We ran r2SCAN on IrPb (P63/mmc) and found that its density of states within about 0.2 eV of the Fermi level is 0.445 states/eV per atom, its mean Fermi velocity is 6.714 10⁵ m/s, its shear modulus (Hill average) is 50.14 GPa, its Young's modulus (Hill average) is 134.6 GPa, its elastic constant C11 is 174.4 GPa and its elastic constant C12 is 110.3 GPa.

We ran HSE12s on tetragonal LaPt$_{2}$SbAs (P4/nmm, no. 129) and found that its density of states within about 0.2 eV of the Fermi level is 0.242 states/eV per atom.